DFT results

PBEsol predicts that Cl substituting for Al at the Σ5 (310)[001] symmetric tilt grain boundary in IrAl with the CsCl structure (area per solute atom of 0.85 nm²) (remark: not checked against measurements; the solute relaxes over 1 Å off that site) has an energy of the solute at its most stable segregation site minus that on a substitutional site in bulk IrAl of -2.04 eV.